1. Mg2Cu3PtZn6 [No. 44]: DFT (r2SCAN) formation energy -0.22 eV/atom